DFT results

## LiCa2Mg (space group #221)
r2SCAN results
volume per atom: 31.8 A^3/atom